DFT results

At the RPBE//rev-vdW-DF2 level, the reaction of gaseous TiF₄ with 4 SiH₃N(CH₃)₂(g) to give solid TiSi₂, 4 CH₃NCH₂(g), 2 SiF₂(g) and 8 H₂(g) (remark: this method missed its lab check, putting depositions too far uphill) shows an electronic energy of reaction of 7.10 eV, a free energy change of the reaction at 200 °C, 1 bar of each gas of 0.66 eV, a free energy change of the reaction at 300 °C, 1 bar of each gas of -0.47 eV and a free energy change of the reaction at 400 °C, 1 bar of each gas of -1.61 eV.
According to RPBE//rev-vdW-DF2, the reaction Co(EtCp)2(g) + SiHCl3(g) → CoSi(s) + 2 cyclo[C(CHCH3)CHCHCHCH](g) + 3 HCl(g) (remark: this method missed its lab check, putting depositions too far uphill) has an electronic energy of reaction of 2.54 eV, a free energy change of the reaction at 200 °C, 1 bar of each gas of 0.13 eV, a free energy change of the reaction at 300 °C, 1 bar of each gas of -0.31 eV and a free energy change of the reaction at 400 °C, 1 bar of each gas of -0.75 eV.